crystal  system  method  mean Bader charge on Zr atoms [e]  mean Bader charge on O atoms [e]
monoclinic (P21/c) ZrO2  clamped to the polar phase's (111) plane at +1% biaxial strain, in its own lowest orientation  r2SCAN+rVV10  2.68  -1.34